{"compound": "elementary silicon diffusion step along the O–Si⁴⁺–O linkage in model A of the Si(111)–SiO2 boundary (around site 16, Si–O–Si = 139° and 152°)", "method": "HSE06 (CP2K, on relaxed structures)", "formation energy relative to the atom in crystalline Si [eV]": 4.22, "energy change in the hop [eV]": 0.513, "migration barrier [eV]": 2.22}